r²SCAN run on alpha-quartz SiO2 in P3221, As on Si's site next to interstitial H, charge 0, C1 symmetry, local vibrational mode: the highest of 4, mainly a stretch of O-H (remark: the neighbours' giving way would lower it by roughly 2%) finished: 1D anharmonic fundamental frequency along this mode = 3354 cm⁻¹, anharmonic first-overtone frequency = 6463 cm⁻¹, anharmonic fundamental frequency with H replaced by D = 2491 cm⁻¹, ν(H)/ν(D) (anharmonic) = 1.347, relative anharmonic shift from the harmonic wavenumber = -6.3 %
scalar-relativistic LDA run on two-atom system of uncharged P and Ta in free space, lowest state identified, atoms colliding head-on, vs. initial relative kinetic energy (remark: not checked against measurements) finished: minimum approach distance at an energy of 300 eV = 0.800 Å, minimum approach distance at an energy of 1000 eV = 0.568 Å, minimum approach distance at an energy of 3000 eV = 0.3997 Å
rev-vdW-DF2 run on Pd on Pt's site beside a vacancy of Se in free-standing monolayer 1T-PtSe2 (remark: not checked against measurements) finished: pair binding energy for neutral defects (positive means attraction) = 0.24 eV
rev-vdW-DF2//r2SCAN+rVV10 run on BuOH adsorbed on β-Si3N4(0001) with 6.0 NH2 and 6.0 NH per nm², molecular adsorption, coverage 0.67 nm⁻² (remark: not checked against measurements) finished: Ead (negative values indicate attraction to the surface) = -0.62 eV
rev-vdW-DF2 run on clean Si(001)-2×1, band of the bend of SiH bonded to three Si (2 modes per cell) at the reacting site after the step AsH3(g) → AsH2* + H* (at the two atoms of one dimer (bare Si and bare Si)), 2.4 nm² cell (remark: the product may have lower forms) finished: mean harmonic wavenumber weighted by IR intensity = 595 cm⁻¹
PBEsol ΔSCF on r2SCAN+rVV10 geometries run on Mo(110), with half a layer of O in threefold hollows (2×1), surface Mo atom (bonded to 2 O and 10 Mo, and to N of the adsorbate; 1.0 Å below the adsorbate-free surface's top heavy atom) beside the adsorbed product of the step SiMe3(NMe2) → SiMe3* + NMe2*, coverage 0.89 per nm² (remark: its lab check passed, but had no case like this; the product may have lower forms) finished: Mo 3d5/2 binding energy (referenced to the Fermi level, calibrated to one measured line) = 228.26 eV, Mo 3d5/2 binding energy shift relative to the substrate peak = 0.36 eV
r2SCAN ΔSCF run on amorphous InGaZnO4 generated with a cooling rate of 3 K/ps, O atom (of a hydroxyl; neighbours Zn at 1.96 Å (which has 4 O), In at 2.17 Å (6 O); H at 0.983 Å; 0.98 Å from the defect) at interstitial H (charge +1; as a hydroxyl; nearest metals Zn at 2.3 Å, Ga at 2.4 Å, In at 2.5 Å, In at 2.8 Å and Zn at 3.0 Å) (remark: a learned potential made the glass; includes a lasting rearrangement of the glass; without the cell's charged background, about 0.2 eV higher per unit of positive charge) finished: EB(O 1s) − ⟨EB(O 1s, defect-free film)⟩ = 0.84 eV
PBEsol on r2SCAN+rVV10 geometries run on hexagonal wurtzite Al0.67Sc0.33N(0001) slab between the V-terminated (111) surfaces of two VN electrodes shorted together, film thickness 8 cation planes, less abundant cation ordered in zigzag chains, rock-salt-structured VN strained in-plane to match the film, atomically sharp interfaces, single-domain state (remark: the same calculation in HSE06 missed its lab check; an electrode reconstructed) finished: n-type SBH (polarization away from the interface) = 0.58 eV, n-type Schottky barrier with polarisation pointing towards the interface = 1.28 eV, p-type Schottky barrier with polarisation pointing away from the interface = 2.25 eV, hole injection barrier at the electrode to which the polarization points = 1.56 eV
PBEsol at r2SCAN's lattice run on 4H-SiC, Cl replacing C paired with interstitial H, 4H polytype, charge -1, C1 but nearly Cs symmetry, local vibrational mode: the highest of 3, mainly a stretch of Si-H finished: harmonic vibrational wavenumber = 2067 cm⁻¹
r2SCAN+rVV10 run on polar o-phase of HfO2 (Pca2₁), film constrained in plane to the (001) net of the polar phase, biaxially strained by +1%, in its own energetically favored orientation finished: effective coordination number of hafnium = 6.8, mean bond length around Hf = 2.136 Å, effective coordination number of oxygen = 3.4, mean bond length around O = 2.135 Å
r²SCAN run on one excess Al atom in hydrogenated a-Si with 10% H, in charge state +1, mean value across supercells (remark: not checked against measurements; a learned potential made the glass; a saddle is unconfirmed) finished: Em (10 Å, from lowest-energy site) = 2.26 eV
r2SCAN+rVV10 run on NH3 adsorbed on the clean AlN(10-10) surface, molecular adsorption, coverage 1.08 nm⁻² finished: Q_Bader(adsorbate), net = -0.04 e, adsorption-induced vacuum level shift = -0.86 eV